Computed values

cubic diamond (C), Mn_i migration, path: the lowest for long-range travel, charge 0 / DFT-r2SCAN (remark: a change of spin could lower the barrier; this method missed its lab check) / volume of migration, defined as +∂E_m/∂p 1.6 Å³ / ∂E_m/∂ε_biax in the (001) plane, tensile strain positive -81 meV/% / smallest signed change in migration barrier per unit tensile strain over all orientations, uniaxial stress along [110] -208 meV/% / max. dE_m/dε over orientations (uniaxial stress ∥ [110], tensile ε > 0) 128 meV/%